Calculated properties

formula, space group, system, method, result
tetragonal NbHf11Sc4N16, P4/mmm, -, LDA, volume 11 Å³/atom
tetragonal Bi8Ag7TlF32(001) surface, P4/mmm, -, r²SCAN, surface energy 0.4 J/m2
Lu3Ru2Ge3, Cmcm, -, r²SCAN, net magnetic moment 0.0 μB/atom
orthorhombic MnZnO2, Pna21, -, r²SCAN, formation energy -1.8 eV/atom
tetragonal TiTbSi, P4/nmm, -, r²SCAN, bulk modulus 93 GPa
monoclinic ZrY5N6, C2/m, "neutral vacant nitrogen site (VN), N-rich", r²SCAN, formation energy 4.3 eV
ZrNi4In, F-43m, (111) surface, r²SCAN, surface energy 1.8 J/m2
tetragonal Zn2Pt5Mg, I4/mmm, -, r²SCAN, net magnetic moment 0.0 μB/atom
trigonal Al4Ga2O9(0001) surface, P-3c1, -, r²SCAN, surface energy 1.3 J/m2
CaMn2Si4O12, P-1, -, r2SCAN+U+rVV10, largest atomic moment 3.24 μB; magnetisation 0.00 T; lead of parallel spins over the best other order -49 meV per magnetic atom
ScAsS, Cmce, -, r²SCAN, formation energy -1.5 eV/atom
α-ZrSi(001) surface, Pnma, -, PBEsol, surface energy 2.1 J/m2